the aqueous equilibrium [Ge(OH)6]²⁻ + C2H6O2 ⇌ [Ge(C2H4O2)(OH)4]²⁻ + 2 H2O, ligand, in any protonation state: ethylene glycol by LC-ωPBE-D3(BJ)/SMD//B3LYP-D4 with no outer waters (remark: not checked against measurements, and ωB97M-V/SMD's mean absolute error on binding constants is 9.3 log units) → logarithmic equilibrium constant log K at 25 °C 4.1
bare InAs(111)B-(2×2), reaction PH3(g) → PH2* + H* (dissociative adsorption) at two atoms of one trimer (bare As and bare As), slab model with a 1.92 nm² lateral cell by RPBE//r2SCAN+rVV10 (remark: not checked against measurements) → E<sub>ads</sub> of the unreacted molecule (negative = bound) 0.17 eV
interstitial C near the interface of SiO<sub>2</sub> on the polar faces of 4H-SiC, interface 2, 4H-SiC (000-1) (C face)/amorphous SiO<sub>2</sub>, d = 4.5 Å into the SiO<sub>2</sub>, in the +2 charge state bonded to 1 O + 1 Si, in the -2 charge state to 1 O + 2 Si by DFT-HSE06 (remark: one site in one model; includes a wider rearrangement of the stack; this method missed its lab check) → vertical +1-to-0 level measured from the valence band maximum of 4H-SiC 1.61 eV, reorganisation energy released in charge state 0 after vertical charge transition from +1 1.14 eV, ΔQ (+1/0) 1.5 amu^½ Å
a-InGaZnO (In:Ga:Zn = 4:1:1), O atom (bonded to 2 In and 1 Ga; 2.75 Å from the defect) at an O vacancy holding one H (charge -1; as H on metal; the missing O was bonded to 4 In; nearest metals In at 1.6 Å, In at 2.0 Å, In at 2.3 Å, In at 2.7 Å and In at 3.8 Å) by HSE06 on r2SCAN geometries (remark: such values missed their lab check; a learned potential made the glass; it may ionize in a larger cell; metals trap two of the electrons, and in HSE06 such forms are almost never as stable as charge +1) → ¹⁷O quadrupole coupling C_Q (eQV_zz/h) 5.75 MHz
monoclinic hafnia, pair made of a substitutional Ta impurity at the Hf site and a N interstitial, charge +1, spin 1/2, about C1 symmetry, nucleus: Hf with 6 O at 2.03 to 2.24 Å and 1 N at 2.20 Å, 2.2 Å from the atom with the most spin by DD-PBE0 on HSE06 geometries (remark: hardly checked against measurements for such a metal; this charge is never the stable one; the isotropic part lacks core polarization) → ¹⁷⁷Hf Fermi contact hyperfine interaction 6.97 MHz, ¹⁷⁷Hf anisotropic hyperfine parameter b (A∥ = a + 2b) 1.38 MHz
hydroxylated α-Al<sub>2</sub>O<sub>3</sub>(0001), with 15.3 bridging OH per nm², reaction O-H* + ZrI4 → O-ZrI3* + HI (first ligand exchange), simulation box cross-sectional area: 1.37 nm2 by transition-state theory on rev-vdW-DF2//r2SCAN+rVV10 (remark: r2SCAN+rVV10 missed its lab check on barriers; a higher saddle may lie on the way; a lower path may exist) → log10 of the first-order rate constant in s⁻¹ for barrier crossing from the adsorbed state at 100 °C -7.0, log10 of the first-order rate constant in s⁻¹ for barrier crossing from the adsorbed state at 200 °C -2.7, log10 of the first-order rate constant in s⁻¹ for barrier crossing from the adsorbed state at 300 °C 0.1, log10 of the first-order rate constant in s⁻¹ for barrier crossing from the adsorbed state at 400 °C 2.0
silylation channel of the gas-phase SnCl<sub>2</sub> + SiH<sub>2</sub>Cl<sub>2</sub> reaction leading to Sn(SiHCl<sub>2</sub>)Cl + HCl by transition-state theory with Eckart tunneling on PBE0-D3(BJ)//ωB97X-D3(BJ) (remark: not checked against measurements) → log₁₀ of the second-order rate constant (cm³ molecule⁻¹ s⁻¹) in the infinite-pressure limit at 100 °C -30.5, log₁₀ of the second-order rate constant (cm³ molecule⁻¹ s⁻¹) in the infinite-pressure limit at 200 °C -27.1, log₁₀ of the second-order rate constant (cm³ molecule⁻¹ s⁻¹) in the infinite-pressure limit at 300 °C -24.9, log₁₀ of the second-order rate constant (cm³ molecule⁻¹ s⁻¹) in the infinite-pressure limit at 400 °C -23.3
amorphous In-Ga-O with In:Ga = 1:2, In atom (neighbours O at 2.11, 2.17, 2.23, 2.27 and 2.35 Å; H at 1.85 Å; nearest metal Ga at 3.06 Å; 1.85 Å from the defect) at interstitial H (charge -1; as H on metal; nearest metals In at 1.8 Å, In at 2.0 Å, Ga at 2.7 Å, Ga at 2.9 Å and Ga at 3.0 Å) by DFT-r2SCAN (remark: not checked against measurements; a learned potential made the glass; usually not the lowest form at this charge; without the cell's charged background, about 0.2 eV higher per unit of positive charge; with the core hole its sign may differ) → initial-state In 1s core-level shift (CLS) from the mean In binding energy in the defect-free film -0.16 eV, In 1s BE shift (initial state only, same atom, defective minus pristine) -0.25 eV
second saddle point along the reaction coordinate for Si–Ge cleavage by NH<sub>2</sub>O⁻ in water (SiGe modeled as a Si(GeH<sub>3</sub>)<sub>2</sub>(OH)-GeH<sub>3</sub> cluster), 3 further explicit waters, etchant at 1 mol/L, associative path; at this point: Si-Ge breaks by B3LYP-D4/C-PCM (remark: the vibrations don't confirm a saddle) → Si–Ge distance to the leaving group 3.166 Å, abs(ν<sub>imag</sub>) 26 1/cm
amorphous In-Zn oxide (In:Zn = 1:3), 17 O atoms (those within 4 Å of the defect) at an O vacancy with one H 2.1 Å away (charge -1; as H on metal; the missing O was bonded to 2 In and 2 Zn; the metals nearest to the vacant site are Zn at 1.7 Å, In at 2.0 Å, Zn at 2.3 Å, In at 2.6 Å and Zn at 2.6 Å) by DFT-r2SCAN (remark: not checked against measurements; a learned potential made the glass; it may ionize in a larger cell; metals trap two of the electrons, and in HSE06 such forms are almost never as stable as charge +1; without the cell's charged background, about 0.2 eV higher per unit of positive charge) → mean O 1s ΔBE (initial state, same atoms, defective minus defect-free) -0.09 eV
adsorbate-free wurtzite-type ZnO(10-10), surface Zn atom (bonded to 4 O, and to Ti of the adsorbate; 1.4 Å below the adsorbate-free surface's top heavy atom) beside the adsorbed product of the step Ti(OiPr)4 → Ti(OiPr)3* + OiPr*, 0.75 nm⁻² coverage by r2SCAN ΔSCF on r2SCAN+rVV10 geometries (remark: its lab check passed, but had no case like this; the product may have lower forms) → Zn 2p3/2 CLS relative to the substrate component 0.70 eV, initial-state contribution to the Zn 2p3/2 core-level shift relative to the substrate peak 0.99 eV, final-state relaxation term in BE(Zn 2p3/2) − BE(substrate Zn 2p3/2) -0.29 eV
interstitial O near the interface of SiO2 on Si(111), 0.7 Å into the Si from interface 2, bonded to 2 Si at charge 0, bonded to 2 Si at charge -2 by DFT-HSE06 (remark: one site in one model; one charge is only metastable; its rebonding leaves an atom further out short of a bond; the defect moves or rebonds away from this site; its depth differs with its charge; this method missed its lab check) → thermodynamic charge-state transition energy (0/-1) from the top of the silicon valence band 3.26 eV, depth of the (0/-1) transition level below the Si conduction band edge -2.14 eV, thermodynamic charge-state transition energy (0/-1) measured from the valence band top of amorphous SiO<sub>2</sub> 6.90 eV, (0/-1) charge transition level below the CBM of amorphous SiO<sub>2</sub> 0.57 eV, thermodynamic charge-state transition energy (0/-2) from the top of the silicon valence band 2.32 eV, depth of the (0/-2) transition level below the Si conduction band edge -1.20 eV
CHOH adsorbed on Ru(0001) precovered with 5.9 Cl per nm², 1.02 nm² cell by rev-vdW-DF2 (remark: an adsorbed state may be short-lived) → total net Bader charge summed over the adsorbate atoms -0.30 e, work-function difference between the surface with and without the adsorbate -0.27 eV, highest harmonic vibrational frequency of the adsorbate 3485 1/cm
cobalt (P6<sub>3</sub>/mmc), (4-1-30) face, vicinal, unreconstructed, terrace plane: (10-10), terrace termination: short d<sub>12</sub>, edge termination: lowest PBEsol energy, min. CN: 7 (Co) by DFT-PBEsol (remark: not checked against measurements) → WF 4.63 eV [measured: Co (phase not stated): work function 5 eV (typical literature value)]
Si3H8 adsorbed on Si-terminated tetragonal MoSi2(112) precovered with 1.8 C6H6 per nm², 1.65 nm² cell by rev-vdW-DF2 (remark: this method missed its lab check on clean surfaces; the clean surface's cell may differ in width) → adsorption energy relative to that on the clean surface (positive = destabilized) -0.14 eV
Σ7 (0001) twist grain boundary in hcp Ti by LDA + Landauer transport (remark: the same calculation in r2SCAN missed its lab check; its magnetic state is unsure) → area-normalized resistance 1.93 fΩ m², 1 − T̄ (T̄ = mean electron transmission probability) 58.2 %, areal Landauer conductance 0.3010 ×10¹⁵ S/m²
the reaction Rh(CH2CHCH2)(CO)2* → Rh(CH2CHCH2)(CO)* + CO* on Al/Rh-terminated RhAl(110) precovered with 7.9 H per nm², 1.01 nm² cell by r2SCAN+rVV10//rev-vdW-DF2 (remark: the same calculation in rev-vdW-DF2 missed its lab check on clean surfaces' barriers) → reaction barrier measured from the adsorbed reactant 0.44 eV, E<sub>a</sub>,app (from the gas-phase reactant) -2.14 eV, transition-state energy relative to that on the clean surface, both referenced to the gas phase 0.91 eV
InSb (F-43m) with Si on 3.12% of the In sites (4.5×10²⁰ cm⁻³), periodic array of neutral dopants, at the undoped r2SCAN+rVV10 lattice, no spin-orbit coupling by HSE06 on r2SCAN geometries (remark: not checked against measurements) → folding-corrected band slope dE/dk at the Fermi surface relative to the undoped band's 1.03, spectral weight of the band crossing E<sub>F</sub> after unfolding 95 %, relative Si weight in the band's Fermi-surface states 6.2 %, wavefunction weight of the undoped band on the replaced atom at k<sub>F</sub> 1.7 %
a-InGaZnO (In:Ga:Zn = 2:3:1), O atom (bonded to 1 In and 2 Ga; 2.16 Å from the defect) at interstitial H (charge -1; as a hydroxyl; nearest metals Ga at 2.6 Å, Ga at 2.6 Å, Ga at 2.8 Å, Ga at 3.4 Å and Zn at 3.4 Å) by LAK on r2SCAN geometries (remark: such values missed their lab check; a learned potential made the glass; it may ionize in a larger cell; metals trap two of the electrons, and in HSE06 such forms are almost never as stable as charge +1) → ¹⁷O quadrupole coupling C_Q (eQV_zz/h) 3.57 MHz
fluorinated rutile SnO<sub>2</sub>(110) (9.3 F/nm²), ligand transfer F* + HCl → Cl* + HF, which hands Cl to a top Sn atom (originally bonded to 5 O and 1 F), periodic surface cell, 1.29 nm² in area by r2SCAN+rVV10 (remark: sensitive to the slab's thickness) → zero-point energy correction to the activation barrier, relative to the adsorbed state -0.03 eV, ZPVE correction to the saddle-point energy relative to isolated reactants 0.01 eV, zero-point vibrational energy correction to the adsorption energy before reaction 0.04 eV, ZPE correction to the reaction energy (separated reactants → separated products) 0.04 eV
the gas-phase protolysis Al(CH3CH(CH3)O)(CH3)(OH) + H2O → Al(CH3CH(CH3)O)(OH)2 + CH4 by transition-state theory with Eckart tunneling on ωB97M-V//ωB97X-D3(BJ) (remark: this method missed its lab check on rates) → log₁₀ of the second-order rate constant (cm³ molecule⁻¹ s⁻¹) in the infinite-pressure limit at 100 °C -14.1, log₁₀ of the second-order rate constant (cm³ molecule⁻¹ s⁻¹) in the infinite-pressure limit at 200 °C -14.0, log₁₀ of the second-order rate constant (cm³ molecule⁻¹ s⁻¹) in the infinite-pressure limit at 300 °C -13.9, log₁₀ of the second-order rate constant (cm³ molecule⁻¹ s⁻¹) in the infinite-pressure limit at 400 °C -13.8
gas-phase dissociative ionization e⁻ + HfCl3(SMe) → HfCl3 + SMe⁺ (rearranged) + 2 e⁻ by r2SCAN-D4//ωB97X-D3(BJ) (remark: not checked against measurements) → thermodynamic energy threshold E<sub>thr</sub> at 0 K 11.80 eV
InGaZnO<sub>4</sub> in the amorphous phase, H atom (of a hydroxyl; nearest O at 0.970 and 2.41 Å; its O has Zn at 2.03 Å (which has 4 O), Zn at 2.07 Å (5 O), In at 2.35 Å (6 O)) at interstitial H (charge +1; as a hydroxyl; nearest metals In at 2.5 Å, Zn at 2.5 Å, Zn at 2.5 Å, Ga at 2.8 Å and Zn at 3.1 Å) by LAK on r2SCAN geometries (remark: such values missed their lab check, which had only other elements; a learned potential made the glass) → nuclear quadrupole coupling constant C_Q of ²H 0.289 MHz, η (EFG) 0.02
Ir(acac)3 adsorbed on Ir(211) precovered with 5.5 CH3 per nm², 1.82 nm² cell, acac: acetylacetonate by RPBE//rev-vdW-DF2 (remark: the same calculation in rev-vdW-DF2 missed its lab check on clean surfaces) → adsorption energy ΔE<sub>ads</sub> (exothermic negative) 3.09 eV, adsorption energy relative to that on the clean surface (positive = destabilized) 3.43 eV
a-InGaZnO (In:Ga:Zn = 2:1:2), Zn atom (bonded to 4 O at 1.89 to 2.02 Å), no defects, quench #5 by HSE06 on r2SCAN geometries (remark: such values missed their lab check; a learned potential made the glass; the sign means little, as η is near 1) → electric quadrupole interaction constant C_Q(⁶⁷Zn) -16.4 MHz
O vacancy with added S near the Si<sub>4</sub>O<sub>5</sub>N<sub>2</sub>/Si(001) interface, in the amorphous Si<sub>4</sub>O<sub>5</sub>N<sub>2</sub>, 0.3 Å away from interface 1 by DFT-r2SCAN (remark: one site in one model; not checked against measurements) → binding energy with respect to atomic S (positive = exothermic binding), q = 0 → 0 3.94 eV, binding energy E<sub>b</sub> with respect to a free S atom (E<sub>F</sub> at the Si VBM, E<sub>b</sub> > 0 if bound) 3.94 eV, binding energy referenced to a single S atom in vacuum (Fermi level midway between the Si VBM and CBM, positive for exothermic binding) 3.94 eV, S detachment energy to a free atom (electron chemical potential at the Si conduction band bottom, positive if bound) 3.94 eV
K substituted at the Zr position in non-crystalline ZrB<sub>2</sub>, site average by PBEsol on r2SCAN geometries (remark: not checked against measurements; a learned potential made the glass; only 2 sites gave a value; sites were chosen for an easy hop of the host's atom) → ΔE‡ for the hop into a neighboring Zr vacancy 0.38 eV, difference in vacancy-mediated diffusion activation energy from Zr self-diffusion, taken as barrier difference less vacancy binding energy -1.94 eV
C-substituted cubic BN (F-43m) ([C] = 2.7×10²¹ cm⁻³, 3.12% of B sites), periodically repeated neutral impurity with 3m point symmetry, at the pure host's r2SCAN lattice constants, SOC not included by TASK on r2SCAN geometries (remark: not checked against measurements) → dopant-induced VB edge shift (host-core reference) 0.053 eV, band-unfolding weight of the VBM state 89 %, percentage contribution of carbon to the valence band maximum (VBM) 0.6 %, VBM exchange splitting ΔE<sub>ex</sub> (minority − majority) 0.056 eV
gallium(III) phosphide (F-43m), C substituting for P at the P core of a 30° Shockley partial, Burgers vector 1/6⟨112⟩, line along ⟨110⟩, glide plane (111), core structure: glide set, with its core atoms paired along the line, one defect per 15.4 Å of line by HSE06 on r2SCAN geometries (remark: the same calculation in r2SCAN missed its lab check in Si; includes the potential of a charged line, which depends on the cell) → defect–dislocation binding energy for q = -1, positive for attraction 0.51 eV
a free-standing (101) film of 6 cation layers cut from anatase (I41/amd) TiO2, 2×1 cell, bare, doped with 1 Ba for Ti and 1 O vacancy per 39 Å² cell, dopants in the second cation layer by r2SCAN+rVV10 (remark: not checked against measurements) → ⟨ECoN⟩ of Ba 8.1, mean barium bond length ⟨d⟩ 2.791 Å, average Bader effective charge of Ba 1.65 e, distance from the O vacancy to the nearest Ba atom 0.61 Å, bond-vector change averaged over bonds far from the dopants 0.01 Å
dissociation of adsorbed MoO<sub>2</sub>Br<sub>2</sub> into adsorbed MoOBr<sub>2</sub> and O on the Br-covered, Si-terminated Mo<sub>3</sub>Si(110) surface (7.4 Br nm⁻²), slab area 1.35 × 10⁻¹⁴ cm² per cell by r2SCAN+rVV10//rev-vdW-DF2 (remark: the same calculation in rev-vdW-DF2 missed its lab check on clean surfaces' barriers; the layer rearranges into a higher form than its reference, and a lower one may exist; no saddle, and the path may rise further) → barrier along the proposed path, relative to the adsorbed reactant 0.47 eV
intergranular diffusion of Mg in fcc Al along the (321)[-111] symmetric tilt CSL boundary (Σ7) by RPBE (remark: the same calculation in r2SCAN missed its lab check; may depend on the cell's width) → E<sub>m</sub> of the Mg interstitial/interstitialcy along [-111] 0.80 eV, E<sub>m</sub> of the Mg interstitial/interstitialcy along [1-45] 0.80 eV